Simulation summary

vacuum-separated ZrO2 (011) slab containing 6 cation planes and constructed from the non-centrosymmetric orthorhombic structure (space group Pca2_1), Ps along c, 1×2 surface mesh, O²⁻ added to and removed from the positive and negative faces respectively, 1 each per 76 Å² cell by r2SCAN+rVV10 (remark: not checked against measurements) -> change from the bulk in the spacing between cation layers 1 and 2 (counted from the polarization's positive face) -17.7 %, change from the bulk in the spacing between cation layers 2 and 3 (counted from the polarization's positive face) 6.4 %, change from the bulk in the spacing between cation layers 3 and 4 (counted from the polarization's positive face) -4.5 %, change from the bulk in the spacing between cation layers 4 and 5 (counted from the polarization's positive face) 12.1 %, change from the bulk in the spacing between cation layers 5 and 6 (counted from the polarization's positive face) -16.7 %
isolated slab with 8 metal-atom layers built from bulk P42/nmc Hf0.5Zr0.5O2 in the (112) orientation, indexed with a = 3.6 Å, b = 3.6 Å, c = 5.2 Å, alternating Hf/Zr layers, coverage of 1 HF per 37 Å² surface cell on each side by r2SCAN+rVV10 (remark: not checked against measurements; it may have no barrier to the lower form; sensitive to the arrangement of H; only metastable) -> change from the bulk in the spacing between cation layers 1 and 2 (counted from the face with the higher vacuum level) -8.4 %, change from the bulk in the spacing between cation layers 2 and 3 (counted from the face with the higher vacuum level) 4.5 %, change from the bulk in the spacing between cation layers 3 and 4 (counted from the face with the higher vacuum level) 0.1 %, change from the bulk in the spacing between cation layers 4 and 5 (counted from the face with the higher vacuum level) -0.2 %, change from the bulk in the spacing between cation layers 5 and 6 (counted from the face with the higher vacuum level) 0.0 %, change from the bulk in the spacing between cation layers 6 and 7 (counted from the face with the higher vacuum level) 3.3 %
a free-standing (110) film of 5 cation layers cut from polar orthorhombic (Pmn21) HfO2, indexed on a 3.4 × 5.1 × 3.8 Å cell, at +1.5% biaxial strain, bare by r2SCAN+rVV10 (remark: this method missed its lab check) -> change from the bulk in the spacing between cation layers 1 and 2 (counted from the surface, mean of both faces) -0.8 %, change from the bulk in the spacing between cation layers 2 and 3 (counted from the surface, mean of both faces) 0.1 %
unsupported (100) slab of rutile GeO2 (space group P42/mnm) containing 6 cation layers, no adsorbates by r2SCAN+rVV10 (remark: this method missed its lab check) -> change from the bulk in the spacing between cation layers 1 and 2 (counted from the surface, mean of both faces) 0.0 %, change from the bulk in the spacing between cation layers 2 and 3 (counted from the surface, mean of both faces) 0.3 %, change from the bulk in the spacing between cation layers 3 and 4 (counted from the surface, mean of both faces) 0.1 %
freestanding (11-20)-oriented film of wurtzite ZnO (P63mc, 10 cation layers thick), H2O uptake: 1 per 29 Å² per face by r2SCAN+rVV10 (remark: not checked against measurements) -> change from the bulk in the spacing between cation layers 1 and 2 (counted from the surface, mean of both faces) -9.9 %, change from the bulk in the spacing between cation layers 2 and 3 (counted from the surface, mean of both faces) 2.9 %, change from the bulk in the spacing between cation layers 3 and 4 (counted from the surface, mean of both faces) -1.4 %, change from the bulk in the spacing between cation layers 4 and 5 (counted from the surface, mean of both faces) 0.7 %, change from the bulk in the spacing between cation layers 5 and 6 (counted from the surface, mean of both faces) -0.7 %
unsupported 5-cation-layer slab model of the brookite TiO2 (111) surface, indices in the a, b, c = 9.2, 5.4, 5.1 Å setting, adsorbate-free by r2SCAN+rVV10 (remark: this method missed its lab check) -> change from the bulk in the spacing between cation layers 1 and 2 (counted from the surface, mean of both faces) -0.4 %, change from the bulk in the spacing between cation layers 2 and 3 (counted from the surface, mean of both faces) 0.3 %
freestanding (0001)-oriented film of wurtzite AlN (P63mc, 6 cation layers thick), 2×2 cell (33 Å²), adsorbed ion pairs at 2 per cell, F⁻ on the positive face, H⁺ on the negative face by r2SCAN+rVV10 (remark: not checked against measurements) -> change from the bulk in the spacing between cation layers 1 and 2 (counted from the polarization's positive face) -5.4 %, change from the bulk in the spacing between cation layers 2 and 3 (counted from the polarization's positive face) -2.0 %, change from the bulk in the spacing between cation layers 3 and 4 (counted from the polarization's positive face) -2.2 %, change from the bulk in the spacing between cation layers 4 and 5 (counted from the polarization's positive face) -2.0 %, change from the bulk in the spacing between cation layers 5 and 6 (counted from the polarization's positive face) -2.9 %
a free-standing (100) film of 6 cation layers cut from rutile (P42/mnm) SnO2, at -2% biaxial strain, bare by r2SCAN+rVV10 (remark: this method missed its lab check) -> change from the bulk in the spacing between cation layers 1 and 2 (counted from the surface, mean of both faces) 0.7 %, change from the bulk in the spacing between cation layers 2 and 3 (counted from the surface, mean of both faces) 0.2 %, change from the bulk in the spacing between cation layers 3 and 4 (counted from the surface, mean of both faces) 0.2 %